DFT results

formula & symmetry & method & ΔE$_{hull}$ [meV atom⁻¹] & cohesive energy E$_{c}$ [eV per atom] & crystal density [g cm⁻³] & SOC-corrected formation energy [eV per atom] \\
\hline
AgSbSr$_{2}$ & #225 & r2SCAN+rVV10 & 85 & 3.26 & 5.49 & -0.801 \\